DFT results

PdAuSn8 (C222) by revPBE → volume 27 Å³/atom